| Crystal | System | Method | Result |
|---|---|---|---|
| orthorhombic Ta3N5 | Pd_i defect | r²SCAN | Q_Bader(Pd), q = +2 0.54 e; Q_Bader(Pd), q = 0 0.01 e |
| 2H-MoTe2 | Pd_Mo defect | r2SCAN+rVV10 | Q_Bader(Pd), q = +2 -0.22 e; Q_Bader(Pd), q = +1 -0.22 e |